Computed values

In5N2AsSb2 in Cm, (010) surface, 8.0 Å film
functional: DFT-r2SCAN
ionization potential: 5.02 eV

SrRuSn3 (100) surface in No. 107, 4.8 Å film
functional: DFT-r2SCAN
mean distance to the nearest neighbour: 2.752 Å
distance between the film's outermost nuclei: 3.430 Å
shortest distance between two atoms: 2.568 Å